First-principles data

We ran B3LYP-D4/C-PCM on the intermediate in the aqueous cleavage of the Si-Si bond of Si(SiH3)(OH)2-SiH3 (a cluster model of silicon) by HF (3 further explicit waters, etchant at 1 mol/L, associative path; at this point: adduct) and found that its r(Si–Si_leaving) is 2.356 angstrom, its Si–F distance to the incoming group is 1.793 angstrom and its ∠(new ligand–central atom–leaving group) is 86 °.

We ran r²SCAN+rVV10 on Ru(EtCp)2 adsorbed on α-cristobalite SiO2(101) with 2.4 OSiMe3 and 2.4 OH per nm² (associative (non-dissociative) adsorption at 0.61 nm⁻²) (remark: one of several forms of this termination) and found that its shortest nonbonded H···O distance between adsorbate H and surface O is 2.32 angstrom.

When the 180° DW on (10-10) in wurtzite-type Ga0.917La0.083N (zigzag IDB* wall, 1 random configuration, cell size 216 sites) is calculated with LDA on r²SCAN+rVV10 geometries (remark: not checked against measurements), the domain wall energy density is 230 mJ/m² and the mean Eb for domain wall motion by one step, wall kept flat is 537 mJ/m².

When the reaction SiHCl* → SiH* + Cl* on Si-terminated PtSi(011) (axes b < a < c) is calculated with RPBE//rev-vdW-DF2 (remark: not checked against measurements), the surface reaction energy ΔE, each adsorbate in its own cell is -0.37 eV.

We ran scalar-relativistic MP2 on an isolated system of one neutral oxygen atom and one neutral sulfur atom (lowest state found, classical two-body scattering using the repulsive portion of V(R), COM collision energy) (remark: not checked against measurements) and found that its transport cross-section σtr at E = 100 eV is 1.99 Å², its transport cross-section σtr at E = 300 eV is 1.17 Å², its transport cross-section σtr at E = 1000 eV is 0.483 Å² and its transport cross-section σtr at E = 3000 eV is 0.192 Å².

When an O atom (neighbours Ga at 1.80 Å (which has 4 O), Zn at 1.92 Å (4 O), In at 2.08 Å (5 O)) in amorphous In-Ga-Zn oxide (In:Ga:Zn = 1:1:2) (defect-free, quenched sample 2, 1 eV broadening, energy scale calibrated to ZnO's measured peak) is calculated with r²SCAN with a full core hole (remark: not checked against measurements; a learned potential made the glass), the absorption cross-section at the only O K-edge peak is 1.27 Mb.

When a pair made of interstitial H and interstitial H in GaAs (charge 0, Cs but nearly D2d symmetry, local vibrational mode: the 2nd highest of 4, mainly a rattling of the whole H2 molecule) is calculated with RPBE at r²SCAN's lattice, the harmonic vibrational frequency (64-site supercell, single k-point) is 706 cm^-1.

We ran HSE06-D3(BJ)//r²SCAN+rVV10 on the etch step H2O2(g) → H2O (near the surface, with no covalent bond to it) + O (on its neighbour Si and a further Si), with the surface's Si-Si parted (the first reaction of H2O2 near the Ge-Si back bond of (*Si)2(*SiH)GeH; Ge in place of the reacting Si atom) on Si(100) 2×1 with both atoms of every dimer bearing one H (1.18 nm² surface cell) (remark: not checked against measurements) and found that its adsorption energy of the unreacted molecule (negative = exothermic) is -0.25 eV and its ΔE from the separated reactants to the product is -4.79 eV.

We ran RPBE-D3//r²SCAN+rVV10 on AlMe2(OiPr) adsorbed on bare rutile TiO2(110) (associative (non-dissociative) adsorption at 0.87 nm⁻²) (remark: not checked against measurements; depends on the slab's thickness; counts from the monomer, though the vapour can be largely dimers; at best metastable, as a reacted form is lower in r2SCAN+rVV10) and found that its adsorption energy E_ads (negative = exothermic) is -2.40 eV.

We ran LAK on r²SCAN geometries on an In atom (bonded to 5 O; 3.08 Å from the defect) at interstitial H (charge +1; as a hydroxyl; nearest metals Ga at 2.2 Å, Zn at 2.3 Å, Zn at 2.4 Å, In at 3.1 Å and Ga at 3.1 Å) in a-InGaZnO4 (low density, 4.75 g/cc) (remark: such values missed their lab check, which had only other elements; a learned potential made the glass; includes a lasting rearrangement of the glass) and found that its ¹¹⁵In nuclear quadrupole coupling constant (C_Q) is -204 MHz.

When the reaction CuI* + Al* → AlI* + Cu* on Cu(111) is calculated with optB88-vdW//rev-vdW-DF2 (remark: the same calculation in rev-vdW-DF2 missed its lab check; close to its periodic image, so may depend on the cell's size; a lower minimum lies just before the saddle; the top lies below the separated reactants or products), the activation barrier with respect to the separately adsorbed reactants is -0.19 eV.

We ran DFT (PBEsol) on high-pressure monoclinic NbS3 (crystal structure from r2SCAN, cell edges b, a, c in order of increasing length) (remark: without dispersion, so weakly bound layers or chains may lie too far apart) and found that its mean Fermi velocity vF is 4.57 ×10⁵ m/s.

When the aqueous cleavage of the Si-O bond of Si(OSi(OH)3)(OH)2-OSi(OH)3 (a cluster model of SiO2) by H3PO4 (3 additional explicit water molecules, 1 M etchant, associative mechanism) is calculated with r²SCAN-D4/SMD//B3LYP-D4 (remark: this method missed its lab check), the activation free energy at 25 °C (largest rise from the reactants or any earlier minimum) is 57.7 kJ/mol and the base-10 logarithm of the per-bond Eyring rate in s⁻¹ at 25 °C and an etchant concentration of 1 mol L⁻¹ is 2.7.

We ran RPBE on rescaled r²SCAN geometries on orthorhombic Ru2Si in Pnma (remark: not checked against measurements) and found that its area-normalised bulk conductance in the ballistic limit ([001] direction, 300 K) is 0.533 ×10¹⁵ S/m².

When Mo(CO)6 adsorbed on a full inhibitor layer of ethanol (bound by EtOH → C2H5O* + ½ H2; 5.9 per nm²), less one molecule per cell, on bare molybdenum(110) (1.54 nm² supercell) is calculated with transition-state theory on rev-vdW-DF2//r²SCAN+rVV10 (remark: not checked against measurements; the adsorbed molecule has taken so much charge that it has all but reacted; the inhibitors move aside, over an unknown barrier; the reference layer relaxed to a lower form; with estimated vibrations), the Arrhenius activation energy of molecular desorption at 250 °C is 3.06 eV, the log10 of the molecular desorption rate constant in s⁻¹ at 150 °C is -16.0, the log10 of the molecular desorption rate constant in s⁻¹ at 250 °C is -9.0 and the log10 of the molecular desorption rate constant in s⁻¹ at 350 °C is -4.2.

We ran BEEF-vdW on rev-vdW-DF2 geometries on an ordered monolayer of the phosphonic acid C10H6F17O3P (R-PO(OH)2 → RPO3* + H2, R = 1H,1H,2H,2H-perfluorodecyl) on (110) face of bare tungsten (2.36 molecules/nm², 1 per cell) (remark: not checked against measurements) and found that its grafting energy per molecule from the vapour onto the ungrafted surface (favourable when negative) is -3.71 eV and its bare-substrate work function is 5.05 eV.